We ran r2SCAN+rVV10 on C17H15ClO (space group P-1) and found that its mean electron effective mass is 5.90 electron masses. When orthorhombic S8 Ta3 W1 (space group Imm2, #44) is calculated with HSE06, the calculated band gap is 0.00 eV. When rhombohedral Ag4 Ge1 P10 (space group R3m, #160) is calculated with r²SCAN, the resistivity times mean free path along worst axis is 174 ×10⁻¹⁶ Ω m². When tetragonal La2 O5 Tc1 (space group I4/m, #87) is calculated with r²SCAN, the electrons per atom (filled shells, La 5d) is 1.1, the band centre from the valence band top (filled shells, La 5d) is -3.20 eV, the electrons per atom (filled shells, La 4f) is 0.2, the band centre from the valence band top (filled shells, La 4f) is -2.10 eV, the electrons per atom (filled shells, Tc 4d) is 4.9 and the band centre from the valence band top (filled shells, Tc 4d) is -4.07 eV. When tetragonal Co1 Pd1 Zn6 (space group P4/mmm, #123) is calculated with r²SCAN, the bulk modulus is 126 GPa. We ran r²SCAN on hexagonal Se2 Ti6 Zn1 (space group P-62m, #189) and found that its mean Bader charge (Ti) is 0.89 e, its mean Bader charge (Zn) is -1.88 e and its mean Bader charge (Se) is -1.74 e. When tetragonal Ag1 Hf1 (space group P4/nmm, #129) is calculated with r²SCAN, the volume is 19.3 Å³ per atom. When tetragonal Au1 Co1 Nb1 Zn1 (space group P4mm, #99) is calculated with r²SCAN, the formation energy is -0.16 eV per atom. When monoclinic Ni1 Te4 V1 (space group C2/m, #12) is calculated with r2SCAN+rVV10, the nearest neighbours (Ni–Te) is 2.57 Å and the nearest neighbours (V–Te) is 2.69 Å. We ran r²SCAN on orthorhombic Mn1 Rh1 Zn4 (space group Immm, #71) and found that its mean Bader basin volume (Mn) is 12.1 Å³, its mean Bader basin volume (Rh) is 18.1 Å³ and its mean Bader basin volume (Zn) is 13.1 Å³. When U2PtSi3 (space group Pmm2) is calculated with r²SCAN, the volume is 19.6 Å³ per atom. When CsRbNaP (space group P-3m1) is calculated with HSE06, the calculated band gap is 1.05 eV.